Simulation summary

Crystal, Space group, Theory, Volume [Å³/atom]
LuGaSn₂, P4/nmm, PET-OMAD-S (machine-learned potential), 22.4